{"formula": "Ta8Ni", "sg": "I4/mmm", "case": "(100) surface, 9.5 Å film", "xc": "HSE", "calculated energy gap [eV]": 0.00}
{"formula": "Zr₃Pd₅", "sg": "P4/mmm, no. 123", "xc": "GGA-PBEsol", "E_form [eV/atom]": -0.75}
{"formula": "(1 0 0)-oriented YTi₂Ga₂ surface", "sg": "I4/mmm, no. 139", "case": "6.0 Å thick film", "xc": "HISS", "vacuum work function [eV]": 3.61}
{"formula": "In3Ga5P2As6", "sg": "P1", "case": "Zn substituting for In (site 3 of 3), 1 in 6", "xc": "LDA", "remark": "doubtful: it includes the strain energy of another functional's geometry", "substitution energy [eV]": 0.23}
{"formula": "Ti₆Cr₂C₃N₅", "sg": "P1, no. 1", "case": "P_{N} center (site 4 of 5), site fraction 1/10", "xc": "GGA-PBEsol", "a-axis lattice constant [Å]": 3.018, "unit-cell parameter b [Å]": 6.699, "length of lattice vector c [Å]": 7.961, "mean dopant–neighbour distance over the 6 closest atoms [Å]": 2.291, "relative variation of the volume per atom [%]": 3.883}
{"formula": "Ba3Al5", "sg": "P63/mmc", "case": "neutral Ba vacancy (14-fold site), 32-atom cell, Al-rich", "xc": "GGA-PBEsol", "E_form [eV]": 1.62}
{"formula": "(1 0 0)-oriented SrMn₂C₂ surface", "sg": "I4/mmm, no. 139", "case": "5.3 Å thick film", "xc": "GGA-PBEsol", "density of electronic states g(E) within roughly 0.2 eV on either side of the Fermi level [states/eV per atom]": 0.670, "spin polarization P close to the Fermi level [%]": -46.82, "highest spin magnetic moment among all atomic sites [μB]": 1.691}
{"formula": "Sn₂Si₅Ge₇", "sg": "I4̄m2, no. 119", "case": "Sb_{Ge} center (site 1 of 4), site fraction 1/14", "xc": "GGA-PBEsol", "substitution energy [eV]": 0.87}
{"formula": "Cd2SeS", "sg": "P-4m2", "xc": "LDA", "calculated energy gap [eV]": 0.57}
{"formula": "Hg₄SSe₂Te", "sg": "P1, no. 1", "case": "neutral V_{Se} center (site 1 of 2), 32-atom host supercell", "xc": "r²SCAN", "mean radial shift ⟨Δr⟩ of the defect's first neighbours (negative if inward) [Å]": -0.201, "displacement d_max of the most displaced host atom [Å]": 2.499}
{"formula": "La2NiGa6", "sg": "Fm-3m", "case": "(110) surface, 6.2 Å film", "xc": "HSE", "calculated energy gap [eV]": 0.00}
{"formula": "Ti₂PdN", "sg": "R3̄m, no. 166", "xc": "LDA", "remark": "doubtful: the average over energy may be far from the value at the Fermi level itself, and can even change the other way", "density of electronic states g(E) within roughly 0.4 eV on either side of the Fermi level [states/eV per atom]": 0.691}
{"formula": "VSnS₂Se₂", "sg": "Cm, no. 8", "case": "N_{Se} center (next to 1 Sn and 2 V), site fraction 1/12", "xc": "rVV10", "substitution energy [eV]": 0.40}
{"formula": "MgZnO₂", "sg": "C2/m, no. 12", "xc": "r²SCAN", "a-axis lattice constant [Å]": 9.939, "unit-cell parameter b [Å]": 2.997, "length of lattice vector c [Å]": 8.471}
{"formula": "Co", "sg": "Fm-3m", "case": "(111) surface, 4.0 Å film", "xc": "GGA-PBEsol", "density of electronic states g(E) within roughly 0.2 eV on either side of the Fermi level [states/eV per atom]": 0.785, "spin polarization P close to the Fermi level [%]": -59.35, "highest spin magnetic moment among all atomic sites [μB]": 1.700, "magnetocrystalline anisotropy energy (positive for an easy axis) [meV per atom]": 0.077, "areal magnetocrystalline anisotropy energy density of the film (easy axis positive) [mJ/m²]": 0.477, "atomic orbital magnetic moment (most magnetic element) [μB]": 0.077}
{"formula": "Nb4V2C3", "case": "(10-10) film, about 9 Å thick ({11-20} on the underlying hexagonal axes), with Hf for the outermost Nb", "xc": "r²SCAN", "vacuum work function [eV]": 3.16}
{"formula": "MnAu₄Ag", "sg": "P4/mmm, no. 123", "case": "Mo_{Mn} center, site fraction 1/4", "xc": "PBEsol+DMFT", "remark": "not the ground state", "highest long-lived on-site d-electron moment in the paramagnetic (PM) phase [μB]": 3.982, "highest instantaneous on-site magnetic moment of the d electrons [μB]": 4.059}
{"formula": "(101̄0)-oriented Ti₂Ge surface", "sg": "P6₃/mmc, no. 194", "case": "11.6 Å thick film", "xc": "HSE", "calculated energy gap [eV]": 0.00}
{"formula": "C₃NH₅Br", "sg": "P1̄, no. 2", "xc": "LDA", "calculated smallest direct gap [eV]": 3.647}
{"formula": "(0 0 1)-oriented BaIr₂ surface", "sg": "P4₃32, no. 212", "case": "6.7 Å thick film", "xc": "TASK", "vacuum work function [eV]": 2.72}
{"formula": "CaMgTaN₃", "sg": "P2₁/m, no. 11", "xc": "PET-MAD-S 1.6 (machine-learned potential)", "compression modulus [GPa]": 144}
{"formula": "ZrPtZnIn", "case": "(110) film, about 9 Å thick, with Al for the outermost In", "xc": "GGA-PBEsol", "average nearest-neighbour interatomic distance [Å]": 2.649, "geometric thickness (center to center of the outermost atoms) [Å]": 7.953, "separation between a replacement atom and the closest atom in the rest of the thin film [Å]": 2.624}
{"formula": "ScIn₂Hf₄N₇", "sg": "C2/m, no. 12", "case": "neutral V_{Hf} center (site 1 of 2), 28-atom host supercell", "xc": "GGA-PBEsol", "density of electronic states g(E) within roughly 0.4 eV on either side of the Fermi level [states/eV per atom]": 0.177}
{"formula": "CaAg₂Zn₉", "sg": "C2/m, no. 12", "case": "neutral V_{Zn} center (site 3 of 3), 36-atom simulation cell, with respect to the elemental phases", "xc": "GGA-PBEsol", "remark": "doubtful: a label or description may not fit the structure that was computed", "E_form [eV]": 0.26}